formula; system; functional; remark; ⁶⁷Zn Fermi contact coupling constant [MHz]; principal value of A(⁶⁷Zn) with the smallest magnitude [MHz]; principal value of A(⁶⁷Zn) with the second-largest magnitude [MHz]; largest-magnitude principal value of the ⁶⁷Zn hyperfine tensor [MHz]
In-Ga-Zn oxide (amorphous, 1:1:4 metal atomic ratio); "Zn atom (neighbours O at 1.97, 1.99, 2.00 and 2.02 Å; nearest metal Zn at 2.80 Å; 4.6 Å from the defect) at an O vacancy (charge +1; the missing O was bonded to 1 Ga and 2 Zn; nearest metals Ga at 1.7 Å, Zn at 1.9 Å, Zn at 2.8 Å, Ga at 3.3 Å and Zn at 3.4 Å)"; r²SCAN; "not checked against measurements; a learned potential made the glass; the isotropic part lacks core polarization; this form is never the stable one in HSE06"; 5.5; 5.0; 5.2; 6.1
amorphous gallium-zinc oxide (1:2 Ga:Zn); "Zn atom (neighbours O at 1.95, 2.01, 2.06, 2.09 and 2.30 Å; nearest metal Zn at 2.81 Å; 7.2 Å from the defect) at an O vacancy holding one H (charge 0; as H on metal; the missing O was bonded to 4 Zn; nearest metals Zn at 1.7 Å, Zn at 2.0 Å, Zn at 2.3 Å, Zn at 2.7 Å and Zn at 3.2 Å)"; HSE06 on r2SCAN geometries; "not checked against measurements; a learned potential made the glass; it may ionize in a larger cell; the isotropic part lacks core polarization; this form is never the stable one in HSE06"; 13.3; 12.7; 12.8; 14.3
amorphous indium-zinc oxide (1:1 In:Zn); "Zn atom (neighbours O at 1.94, 1.99, 2.07 and 2.21 Å; H at 1.78 Å; nearest metal In at 3.05 Å; 1.78 Å from the defect) at interstitial H (charge 0; as H on metal; nearest metals Zn at 1.7 Å, Zn at 1.8 Å, In at 2.4 Å, Zn at 3.2 Å and In at 3.3 Å)"; r²SCAN; "a learned potential made the glass; the structure isn't a minimum in HSE06; the isotropic part lacks core polarization; this form is never the stable one in HSE06"; -42.3; -34.7; -36.0; -56.1
amorphous In-Ga-Zn oxide (In:Ga:Zn = 2:1:2); "Zn atom (neighbours O at 1.93, 1.96 and 2.01 Å; nearest metal Zn at 2.81 Å; 1.47 Å from the defect) with the most spin in its sphere at an O vacancy (charge +1; the missing O was bonded to 1 In and 3 Zn; nearest metals Zn at 1.5 Å, Zn at 2.1 Å, In at 2.5 Å, Zn at 3.5 Å and Ga at 3.6 Å)"; r²SCAN; "not checked against measurements; a learned potential made the glass; it may ionize in a larger cell; the isotropic part lacks core polarization; this form is never the stable one in HSE06"; 383; 372; 373; 404
In-Ga-Zn oxide (amorphous, 1:3:6 metal atomic ratio); "Zn atom (neighbours O at 1.88, 1.88 and 1.90 Å; nearest metal Zn at 2.80 Å; 1.69 Å from the defect) at an O vacancy holding one H (charge 0; as H on metal; the missing O was bonded to 1 Ga and 3 Zn; nearest metals Zn at 1.6 Å, Zn at 1.7 Å, Zn at 1.8 Å, Zn at 3.5 Å and Zn at 3.5 Å)"; r²SCAN; "not checked against measurements; a learned potential made the glass; the isotropic part lacks core polarization; this form is never the stable one in HSE06"; -12.4; -5.9; -14.3; -17.1
melt-quenched amorphous InGaZnO₄ (quench rate 270 K/ps); "Zn atom (neighbours O at 2.01, 2.06, 2.07, 2.10 and 2.46 Å; nearest metal In at 3.05 Å; 1.76 Å from the defect) at an O vacancy (charge +1; the missing O was bonded to 2 In and 2 Zn; nearest metals Zn at 1.8 Å, In at 2.0 Å, Zn at 2.1 Å, In at 2.4 Å and Ga at 3.4 Å)"; HSE06 on r2SCAN geometries; "not checked against measurements; a learned potential made the glass; it may ionize in a larger cell; the isotropic part lacks core polarization; this form is never the stable one in HSE06"; 70.2; 65.7; 68.6; 76.2
amorphous indium-zinc oxide (1:5 In:Zn); "Zn atom (neighbours O at 1.92, 1.96, 2.05 and 2.11 Å; H at 2.23 Å; nearest metal Zn at 2.97 Å; 2.23 Å from the defect) at interstitial H (charge 0; as H on metal; nearest metals Zn at 1.7 Å, Zn at 2.2 Å, Zn at 2.6 Å, In at 2.6 Å and Zn at 2.6 Å)"; LAK on r2SCAN geometries; "a learned potential made the glass; the isotropic part lacks core polarization; this form is never the stable one in HSE06"; -17.5; -16.4; -16.6; -19.4
amorphous gallium-zinc oxide (1:5 Ga:Zn); "Zn atom (neighbours O at 1.93, 1.98, 1.98 and 1.99 Å; nearest metal Zn at 2.89 Å; 4.16 Å from the defect) at interstitial H (charge 0; as H on metal; nearest metals Zn at 1.7 Å, Zn at 1.8 Å, Zn at 3.1 Å, Zn at 3.3 Å and Ga at 3.3 Å)"; HSE06 on r2SCAN geometries; "a learned potential made the glass; the structure isn't a minimum in HSE06; the isotropic part lacks core polarization; this form is never the stable one in HSE06"; -19.8; -16.5; -20.4; -22.6
amorphous Ga-Zn oxide (Ga:Zn = 2:1); "Zn atom (neighbours O at 1.94, 1.99, 2.02 and 2.02 Å; nearest metal Zn at 2.89 Å; 4.64 Å from the defect) at an O vacancy (charge +1; the missing O was bonded to 2 Ga and 1 Zn; nearest metals Ga at 1.5 Å, Zn at 2.3 Å, Ga at 2.4 Å, Ga at 3.0 Å and Ga at 3.1 Å)"; r²SCAN; "not checked against measurements; a learned potential made the glass; the isotropic part lacks core polarization; this form is never the stable one in HSE06"; 12.6; 11.8; 12.4; 13.6
In-Ga-Zn oxide (amorphous, 1:3:2 metal atomic ratio); "Zn atom (neighbours O at 1.89, 1.90, 2.12 and 2.19 Å; nearest metal Ga at 2.87 Å; 3.87 Å from the defect) at an O vacancy (charge +1; the missing O was bonded to 2 Ga and 1 Zn; nearest metals Ga at 1.9 Å, Ga at 1.9 Å, Zn at 2.8 Å, Ga at 3.2 Å and Ga at 3.3 Å)"; LAK on r2SCAN geometries; "not checked against measurements; a learned potential made the glass; the isotropic part lacks core polarization; this form is never the stable one in HSE06"; -5.6; -5.4; -5.6; -5.9
amorphous indium-zinc oxide (1:3 In:Zn); "Zn atom (neighbours O at 1.92, 1.93 and 2.03 Å; nearest metal Zn at 2.59 Å; 1.8 Å from the defect) with the most spin in its sphere at an O vacancy (charge +1; the missing O was bonded to 2 In and 2 Zn; nearest metals Zn at 1.8 Å, Zn at 2.3 Å, In at 2.4 Å, In at 2.6 Å and Zn at 2.8 Å)"; r²SCAN; "not checked against measurements; a learned potential made the glass; it may ionize in a larger cell; the isotropic part lacks core polarization; this form is never the stable one in HSE06"; 320; 311; 312; 337
amorphous In-Ga-Zn oxide (In:Ga:Zn = 5:1:6); "Zn atom (neighbours O at 1.91, 1.94, 1.96 and 2.37 Å; nearest metal Zn at 2.72 Å; 3.84 Å from the defect) at an O vacancy holding one H (charge 0; as H on metal; the missing O was bonded to 3 In and 1 Zn; nearest metals Zn at 1.9 Å, In at 2.5 Å, Zn at 2.6 Å, In at 2.6 Å and In at 2.8 Å)"; LAK on r2SCAN geometries; "not checked against measurements; a learned potential made the glass; the structure isn't a minimum in HSE06; it may ionize in a larger cell; the isotropic part lacks core polarization; this form is never the stable one in HSE06"; 116; 110; 112; 126